Calculated properties

Compound & Case & Functional & Remark & Result \\
\hline
gas-phase dissociation GaMe(OH) → GaMe + OH & - & PBE0-D3(BJ)//ωB97X-D3(BJ) & not checked against measurements & bond cleavage energy at 0 K 2.89 eV \\
oxygen vacancy in amorphous indium–zinc oxide (In:Zn atomic ratio 1:2) & 156-atom model no. 4 & HSE06 + transition-state theory with r2SCAN prefactors & a learned potential made the glass; not checked against measurements & activation energy of the defect's diffusivity at charge +2, 100 to 400 °C 1.05 eV; log10 D$_0$ (cm²/s), q = +2, 100–400 °C -2.6 \\